DFT results

Al on Hf's site next to a vacancy of O in monoclinic HfO2 (P21/c) (charge 0, spin 1/2, on the O site with 3 Hf at a mean 2.08 Å, about C1 symmetry, nucleus: O with 1 Al at 1.84 Å and 2 Hf at 2.04 to 2.14 Å, 4.02 Å from the atom with the most spin) was studied in PBEsol on HSE06 geometries, where its ¹⁷O isotropic hyperfine coupling constant equals -12.5 MHz, its axial component of the ¹⁷O hyperfine tensor, (A∥ − A_iso)/2 equals -1.25 MHz, its quadrupolar coupling constant χ of oxygen-17 equals -1.24 MHz and its site spin magnetisation (Voronoi-cell integration) equals 0.026 electrons.
Within r2SCAN on HSE06 geometries, a C-on-O substitution in alpha-quartz O2Si (charge 0, spin 1, about C1 symmetry, nucleus: O with 2 Si at 1.61 to 1.62 Å, 2.73 Å from the atom with the most spin) (remark: in a test radical the isotropic part was over 25% off the all-electron value) is found to have a ¹⁷O isotropic hyperfine coupling constant of -13.4 MHz and an axial component of the ¹⁷O hyperfine tensor, (A∥ − A_iso)/2 of -2.39 MHz.
An Al monovacancy in alpha-Al2O3 (charge -1, spin 1, about C1 symmetry, nucleus: O with 3 Al at 1.77 to 1.84 Å, 3.12 Å from the atom with the most spin) was studied in DD-PBE0 on HSE06 geometries, where its ¹⁷O isotropic hyperfine coupling constant equals -4.05 MHz, its axial component of the ¹⁷O hyperfine tensor, (A∥ − A_iso)/2 equals -2.68 MHz and its site spin magnetisation (Voronoi-cell integration) equals 0.030 electrons.
The O–Al complex (O_i–Al_Ga) in GaInO4Zn (P2/m) (Ga and Zn ordered in rows, charge +1, spin 1/2, about Cs symmetry, nucleus: O with 1 Zn at 2.00 Å and 3 In at 2.15 to 2.18 Å, 3.77 Å from the atom with the most spin, mean of 2 alike) was studied in r2SCAN on HSE06 geometries (remark: in a test radical the isotropic part was over 25% off the all-electron value), where its ¹⁷O isotropic hyperfine coupling constant equals -7.03 MHz and its axial component of the ¹⁷O hyperfine tensor, (A∥ − A_iso)/2 equals -7.08 MHz.
A Cu-on-Ga substitution in beta-Ga2O3 (C2/m) (charge -1, spin 1/2, on the Ga site with 6 O at a mean 2.00 Å, about C1 symmetry, nucleus: O with 2 Ga at 1.80 to 1.88 Å and 1 Cu at 2.08 Å, 2.08 Å from the atom with the most spin) was studied in DD-PBE0 on HSE06 geometries, where its ¹⁷O isotropic hyperfine coupling constant equals -9.77 MHz, its axial component of the ¹⁷O hyperfine tensor, (A∥ − A_iso)/2 equals -4.06 MHz, its quadrupolar coupling constant χ of oxygen-17 equals -4.66 MHz and its site spin magnetisation (Voronoi-cell integration) equals 0.017 electrons.
Within r2SCAN on HSE06 geometries, a Zr interstitial in baddeleyite (O2Zr) (charge +1, spin 1/2, about C1 symmetry, nucleus: O with 5 Zr at 2.16 to 2.44 Å and 1 O at 2.45 Å, 2.44 Å from the atom with the most spin) (remark: in a test radical the isotropic part was over 25% off the all-electron value) is found to have a ¹⁷O isotropic hyperfine coupling constant of -10.8 MHz and an axial component of the ¹⁷O hyperfine tensor, (A∥ − A_iso)/2 of -1.04 MHz.
The O–O complex (O_i–O_i) in ordered Hf0.5Zr0.5O2 (Pc) (polar orthorhombic phase, Hf and Zr in alternate (001) planes, charge +1, spin 1/2, about C1 symmetry, nucleus: O with 2 Zr at 2.07 to 2.18 Å and 1 Hf at 2.08 Å, 2.64 Å from the atom with the most spin) was studied in DD-PBE0 on HSE06 geometries (remark: this charge is never the stable one), where its ¹⁷O isotropic hyperfine coupling constant equals -4.93 MHz, its axial component of the ¹⁷O hyperfine tensor, (A∥ − A_iso)/2 equals -3.86 MHz, its quadrupolar coupling constant χ of oxygen-17 equals 2.22 MHz and its site spin magnetisation (Voronoi-cell integration) equals 0.021 electrons.